Compound, Symmetry, Case, Functional, Remark, Result, expt.
Rb2Au6SiGe, R3m, -, SG4, -, V/N 23.2 Å3/atom, -
FeMn4, I4/m, P = 12 GPa, optB86b-vdW, -, density of states within about 0.4 eV of the Fermi energy 1.300 states/eV per atom; maximum atom-resolved spin moment 0.919 Bohr magnetons, -
2H-SnS2, P-3m1, +0.8% uniaxial strain along [11-20], HSE06+D3(BJ), -, calculated band gap 2.25 eV, "unstrained SnS2 (hexagonal, P-3m1): band gap = 2.3 eV"
TaWNi, Ima2, -, PBEsol, -, formation energy -0.11 eV per atom, -
PoGa2Se4, I4/m, -, r2SCAN, -, cell parameter a 7.763 angstrom; c-axis length 6.430 angstrom; volumetric mass density 5.694 g/cm3; mean nearest-neighbor separation 2.500 angstrom, -
Cu2TeF6, P-31m, -, r2SCAN, -, lowest zone-centre optic mode frequency (negative when imaginary) -168.1 cm-1, -
Zr4AgAl3, Pmmm, -, rev-vdW-DF2, -, V/N 19.2 Å3/atom, -
B3AlSb3As, Amm2, at 1.5 GPa, SevenNet-l3i5 (machine-learned potential), without LO-TO splitting, highest-frequency Γ mode without LO–TO splitting 643 cm-1, -
Mo2IrSi3, P4/mmm, biaxially strained by +2% in the (110) plane, HSE03, -, V/N 13.6 Å3/atom, -
RbAuSeTe2, C2/c, -, HSE06, -, V/N 37.0 Å3/atom, -
AlGaSe5, I-4, at 1.5 GPa, HSE06, -, calculated band gap 2.36 eV, -
ZrPt2S2Se4, C2/m, -, r2SCAN+D3(BJ), -, formation energy -0.85 eV per atom, -
In5AlSb6, Pmm2, -, r2SCAN, -, volumetric mass density 5.396 g/cm3; mean nearest-neighbor separation 2.781 angstrom; cell parameter a 4.592 angstrom; length of lattice vector b 13.78 angstrom; c-axis length 6.475 angstrom; mean bond length between the Sb site and its 4 nearest neighbours 2.811 angstrom, -
BaCoAsO6, P312, -, SOGGA, -, elastic tensor component C44 38.05 GPa; maximum atom-resolved spin moment 1.179 Bohr magnetons; Poisson's ratio (Voigt–Reuss–Hill average) 0.321; vL (polycrystal) 5.762 km/s; transverse wave speed cT in a polycrystalline solid 2.961 km/s; θD^el 417.5 K, -
YCrF6, R-3, "(0001) biaxial strain, ε∥ = -4.5%, ε⊥ = 0", r2SCAN, -, net spin moment 0.38 μB per atom, -
VAu3, P4/nmm, -, AM05, -, density of states within about 0.2 eV of the Fermi energy 0.745 states/eV per atom, -